With DFT (PBEsol), we obtain for HfNiSi [F-43m] (-1.5% biaxial strain in the (001) plane) a density ρ of 9.595 g/cm³, an average distance from each atom to its closest neighbor of 2.462 Å, a shortest Hf–neighbor distance in the first coordination shell of 2.462 Å, a longest Hf–X distance (X = first-shell neighbor) of 2.462 Å and an ε⊥ (normal to the (001) plane) of 1.113 %.

Calculations on monoclinic CdMg3O4 [P2/m, #10] with DFT (PBE) yield a density ρ of 4.817 g/cm³, an average distance from each atom to its closest neighbor of 2.166 Å, a lattice parameter along the a axis of 5.407 Å, a lattice parameter b of 3.108 Å, a c of 10.39 Å and an interaxial angle β in the conventional cell of 100.0 degrees.

Calculations on zincblende BP with DFT-LDA yield a density ρ of 3.060 g/cm³, an average distance from each atom to its closest neighbor of 1.946 Å, a lattice parameter along the a axis of 4.493 Å and a B-site bond length averaged over the 4 nearest neighbours of 1.946 Å. In the lab, BP (F-43m) shows a density of 2.97 g/cm³ (sphalerite, theoretical (X-ray) density) and a = 4.54 Å (zincblende, 298 K).

With DFT (PBEsol), we obtain for monoclinic GeHfO8Zr2 [P2/m, #10] a density ρ of 7.387 g/cm³, an average distance from each atom to its closest neighbor of 2.060 Å, a lattice parameter along the a axis of 5.938 Å, a lattice parameter b of 3.424 Å, a c of 6.500 Å and an interaxial angle β in the conventional cell of 107.2 degrees.